Calculated properties

Formula  System  Functional  Remark  Result
pristine CoSi2(111) terminated by a complete Si–Co–Si triple layer  Si atom (bonded to 2 H and 2 N, and to Co of the surface) of intact adsorbed SiH2(NMe2)2, θ = 0.91 nm⁻²  r²SCAN on r²SCAN+rVV10 geometries  partly dissociated, with a bond stretched by over 18%  Bader effective charge of silicon in the ground state 2.07 e; Bader charge of Si with the core hole (hole charge included) 1.28 e; adsorbate's uptake of Bader electrons in response to core ionisation (overstates the charge transfer) 0.88
a-InGaZnO4  O atom (bonded to 2 Ga and 1 Zn; 3.45 Å from the defect) at an O vacancy (charge +2; the missing O was bonded to 1 In and 2 Ga; nearest metals Ga at 1.9 Å, Ga at 2.2 Å, In at 2.3 Å, Zn at 2.8 Å and Zn at 2.9 Å)  DFT (r2SCAN)  not checked against measurements; a learned potential made the glass; without the cell's charged background, about 0.2 eV higher per unit of positive charge; with the core hole its sign may differ  initial-state contribution to the O 1s binding energy shift from the average over O atoms in the defect-free film 0.49 eV; initial-state O 1s core-level binding energy shift relative to the same atom in the defect-free structure 0.28 eV
C(0001) (graphite)  one impact of a neutral 14 eV Ar atom, 60° off-normal incidence, aimed along a line 1.79 Å from one top-layer C atom and 1.37 Å from another, substrate temperature 0 K  RPBE molecular dynamics  not checked against measurements; the slab relaxed to another structure in this functional; one trajectory, not a mean  no. of slab bonds still broken at the end 0.00
C2H6 on the N/Ti-terminated (100) surface of TiN  -  rev-vdW-DF2  -  ΔZPE of adsorption 0.01 eV; q_Bader(ads) -0.04 e; ΔΦ upon adsorption (1 adsorbate per 1.07 nm²) -0.16 eV; wavenumber of the stiffest harmonic adsorbate mode 3014 cm-1